Computed values

orthorhombic CdH2F4 [Fddd, #70] by HSE06 hybrid DFT => mean atomic volume 10.5 Å^3/atom